Computed values

crystal, system, functional, remark, ¹⁷O quadrupole coupling C_Q (eQV_zz/h) [MHz]
amorphous Ga-Zn-O with Ga:Zn = 1:2, "O atom (bonded to 3 Zn; 3.68 Å from the defect) at interstitial H (charge +1; as a hydroxyl; nearest metals Zn at 2.3 Å, Zn at 2.4 Å, Ga at 2.5 Å, Zn at 2.8 Å and Zn at 3.0 Å)", LAK on r2SCAN geometries, such values missed their lab check; a learned potential made the glass, 4.65
amorphous Ga-Zn oxide (Ga:Zn = 1:1), "O atom (bonded to 2 Ga and 1 Zn; 2.90 Å from the defect) at an O vacancy holding one H (charge +1; as H on metal; the missing O was bonded to 2 Ga and 1 Zn; nearest metals Zn at 1.9 Å, Ga at 2.0 Å, Ga at 3.1 Å, Zn at 3.3 Å and Zn at 3.5 Å)", HSE06 on r2SCAN geometries, such values missed their lab check; a learned potential made the glass, 5.49